{"formula": "the gas-phase reaction AlCl2(NHiPr) → AlCl2 + NHiPr", "xc": "CCSD(T)//PBE0-D3(BJ)", "remark": "not checked against measurements", "bond dissociation enthalpy at 298 K [kJ/mol]": 425.3}
{"formula": "W lattice-matched in-plane to an Al(110) substrate", "xc": "rev-vdW-DF2", "remark": "the same calculation in r2SCAN+rVV10 missed its lab check on wetting", "energy per atom to add monolayer 1 from the unstrained bulk metal (negative if it wets) [eV]": 1.87, "energy per atom to add monolayer 2 from the unstrained bulk metal [eV]": 0.19, "energy per atom to add monolayer 3 from the unstrained bulk metal [eV]": 0.34, "change in surface energy from the first monolayer, against the bulk metal [J/m²]": 2.59, "binding energy per atom of the first monolayer against free atoms (positive if bound) [eV]": 6.86, "energy per atom to bury the first monolayer under the substrate's top layer [eV]": -1.64}
{"formula": "beta-ZrNiH", "sg": "Cmcm, #63", "case": "r²SCAN meta-GGA geometry, axes labelled b, c, a from longest to shortest", "xc": "r2SCAN + spin-orbit coupling + Boltzmann transport with a constant mean free path", "remark": "the same calculation in r2SCAN missed its lab check; so anisotropic that a polycrystal's value can lie far from the mean", "apparent carrier density from the size of the mean Hall coefficient at 295 K [×10²² cm⁻³]": 12.6, "Hall mobility at 295 K per nm of mean free path [cm²/(V s)]": 0.463}
{"formula": "bare TiN(100) vs. a-SiO2, σ(OH) = 4.1 nm⁻²", "case": "initial uptake of bis(tert-butylimido)bis(dimethylamido)molybdenum after the inhibitor acetylacetone (enol) (100 Pa; a layer with a one-molecule gap in each cell wherever it stays), P_prec = 10 Pa", "xc": "transition-state theory on rev-vdW-DF2//r2SCAN+rVV10 (no better than guessing on published processes)", "remark": "this method missed its lab check on sticking probabilities; first steps on ideal surfaces, not a film's selectivity; one patch of a glass that a learned potential made; the slab has a lower form; this approach missed its lab check on selectivity; uptake on SiO2 may be too high; uptake on TiN(100) is rough", "log10 of the uptake rate on TiN(100) over that on SiO2 (150 °C)": -34.7, "log10 of the uptake rate on TiN(100) over that on SiO2 (250 °C)": -30.2, "log10 of the uptake rate on TiN(100) over that on SiO2 (350 °C)": -27.2}
{"formula": "wurtzite GaN with 16.7% In on the cation sublattice", "case": "(0001) film, in-plane biaxial strain 0%, a single quasi-random Ga40In8N48 configuration", "xc": "GGA-PBEsol", "remark": "not checked against measurements", "electromechanical coupling kt² [%]": 1.9}
{"formula": "bare Rh(111)", "case": "surface Rh atom (bonded to H and 9 Rh; level with the adsorbate-free surface's top heavy atom; one of 4 alike) beside reacted H2S (split into S (on Rh) and 2 × H (on Rh)), coverage 1.01 per nm²", "xc": "r2SCAN ΔSCF on r2SCAN+rVV10 geometries", "remark": "other products may be lower", "core-level Rh 3d5/2 binding energy (from the Fermi level, calibrated to one measured line) [eV]": 306.82, "core-level Rh 3d5/2 binding-energy shift (relative to the substrate's own line) [eV]": -0.40, "initial-state part of the Rh 3d5/2 shift (relative to the substrate's own line) [eV]": -0.45, "final-state (screening) part of the Rh 3d5/2 shift (relative to the substrate's own line) [eV]": 0.05}
{"formula": "clean w-ZnO(10-10)", "case": "reaction Zn* + 2 iPrOH(g) → Zn vacancy holding 2 H + Zn(OiPr)2(g) at a top Zn atom (originally bonded to 3 O), 1.34 nm² supercell", "xc": "r2SCAN+rVV10", "remark": "this method missed its lab check on which materials etch", "overall reaction energy per atom removed [eV]": 0.80}
{"formula": "GaN", "case": "H in an interstitial position, net spin moment: 1 μB for charge 0, 0 μB for charge -1", "xc": "DD-r2SCAN", "remark": "one charge is never the lowest (negative U); such values missed their lab check", "vertical emission energy if radiative (electron capture at charge 0) [eV]": 0.32, "vertical photoionization energy (electron release from charge -1) [eV]": 2.37, "vertical emission energy if radiative (hole capture at charge -1) [eV]": 1.32, "vertical photoionization energy (hole release from charge 0) [eV]": 3.37}
{"formula": "thermal atomic layer deposition of ruthenium on Ru(0001) from alternating pulses of Ru(CH2CHCH2)2(1,5-cyclooctadiene) and N2H4", "case": "doses: 10 Pa for 2 s then 100 Pa for 10 s, with 5 s purges, cod: 1,5-cyclooctadiene", "xc": "a mean-field microkinetic model on r2SCAN+rVV10//rev-vdW-DF2 (worse than guessing on published processes)", "remark": "this model missed its lab check; the model has no sink for the precursor's carbon, so any that stays limits growth; no growth of Ru, with solid C favoured; that may be false, as this functional puts deposition too far uphill", "net Ru growth per cycle (100 °C) [atoms/nm²]": 0.00, "net Ru growth per cycle (200 °C) [atoms/nm²]": 0.00, "net Ru growth per cycle (300 °C) [atoms/nm²]": 0.00}
{"formula": "Cu substituting for one Si atom at a depth of 0.4 Å in Si-terminated ZrSi2(021)", "case": "axes c < a < b, Cu relaxes off the site", "xc": "BEEF-vdW on rescaled rev-vdW-DF2 geometries", "remark": "the same calculation in rev-vdW-DF2 missed its lab check on pure metals", "substitution energy (Cu taken from solid Cu, Si returned to solid Si) [eV]": 0.08, "segregation energy (from the like site 5.3 Å deep, negative if this site is favored) [eV]": -0.89}
{"formula": "amorphous In-Ga-Zn oxide (In:Ga:Zn = 1:1:2)", "case": "O atom (bonded to 1 In and 3 Zn; 3.71 Å from the defect) at an O vacancy (charge +2; the missing O was bonded to 1 In and 3 Zn; nearest metals In at 2.1 Å, Zn at 2.3 Å, Zn at 2.5 Å, Zn at 2.8 Å and Ga at 3.4 Å)", "xc": "r²SCAN", "remark": "not checked against measurements; a learned potential made the glass; without the cell's charged background, about 0.2 eV higher per unit of positive charge; with the core hole its sign may differ", "initial-state O 1s binding-energy shift (relative to its element's mean in the defect-free film) [eV]": 0.14, "initial-state O 1s binding-energy shift (relative to the same atom without the defect) [eV]": 0.12}
{"formula": "adatom of S on the S face on free-standing monolayer WSSe (Janus 2H)", "xc": "HSE", "remark": "not checked against measurements", "formation energy when neutral (from α-S) [eV]": 1.30}